Simulation summary

According to r2SCAN, cubic C (space group Fd3̄m) (uniaxial tension along [100] superimposed on a constant hydrostatic tensile stress of 2 GPa, other stress components relaxed, stress and strain relative to the hydrostatic state) (remark: on a k-mesh that may miss the band edges) has a calculated energy gap E_g at tensile strain ε = 27.5% of 1.18 eV, a calculated energy gap E_g at tensile strain ε = 30% of 1.00 eV, a calculated energy gap E_g at tensile strain ε = 32.5% of 0.73 eV, a calculated energy gap E_g at tensile strain ε = 35% of 0.35 eV, a calculated energy gap E_g at tensile strain ε = 37.5% of 0.00 eV and a calculated energy gap E_g at tensile strain ε = 40% of 0.00 eV.